Simulation summary

strontium silver zirconium sulfide Sr2Ag2ZrS5 in C2/m / DFT-r2SCAN / high-frequency dielectric constant ε_∞ (r2SCAN): 7.13
cesium beryllium chromium chloride Cs2BeCrCl6 in P-1 / r2SCAN+rVV10 / crystallographic density D_x: 3.24 g/cc / energy relative to the most stable decomposition products: 8 meV atom⁻¹ / cohesive energy E_c: 3.66 eV per atom
YInF6 in P-1 / DFT-r2SCAN / ΔH_f: -3.60 eV per atom
gallium chromium oxide Ga2Cr3O8 in P1 / r2SCAN+U / theoretical E_g (direct): 0.18 eV
lanthanum zinc cobalt oxide La2ZnCoO6 in R-3 / DFT-r2SCAN / maximum on-site magnetic moment: 0.88 μB / magnetic polarization J: 0.00 T
BaPa2O6 in P4/mmm / DFT-r2SCAN / crystallographic density D_x: 7.06 g/cc / energy relative to the most stable decomposition products: -11 meV atom⁻¹ / cohesive energy E_c: 7.25 eV per atom
lithium manganese fluoride Li2MnF5 in P-1 / r2SCAN+rVV10 / maximum on-site magnetic moment: 3.20 μB / magnetic polarization J: 0.58 T / energy by which FM order is favored over the best competing order: 0.0 meV per magnetic atom
Sc-Pt-Al compound ScPt2Al in P6_3/mmc / DFT-r2SCAN / B_0: 164 GPa / shear modulus μ: 46 GPa / tensile modulus: 127 GPa
magnesium tin fluoride MgSn2F6 in P2_1/c / a learned potential, at 300 K with vibrations, on a structure that the potential relaxed and DFT didn't / volume at 300 K from a machine-learned potential including vibrational effects: 18.46 Å3/atom
Li3B2I in P6_3/mmc / DFT-r2SCAN / V/N: 22.2 Å3/atom
V-Co-Ru-Be compound V3Co2Ru4Be3 in P-3m1 / DFT-r2SCAN / ΔH_f: -0.35 eV per atom
CaGeO2(OH)2 in P2_1/c / DFT-PBE / net spin moment: 0.00 μ_B/atom
NaMn(OH)4 in P-1 / r2SCAN+rVV10 / crystallographic density D_x: 2.72 g/cc / energy relative to the most stable decomposition products: 21 meV atom⁻¹ / cohesive energy E_c: 4.00 eV per atom
BiMnO(AsO4) in P-1 / r2SCAN+rVV10 / maximum on-site magnetic moment: 4.15 μB / magnetic polarization J: 0.00 T / energy by which FM order is favored over the best competing order: -8 meV per magnetic atom
chromium iron boride Cr3FeB2 in Fdd2 / DFT-PBE / maximum on-site magnetic moment: 0.32 μB / magnetic polarization J: 0.06 T / modulus of the electron spin polarization P(E_F): 1 % / energy by which FM order is favored over the best competing order: 1 meV per magnetic atom
barium copper rhenium oxide Ba2CuReO6 in C2/c, no spin / DFT-r2SCAN / ΔH_f: -2.25 eV per atom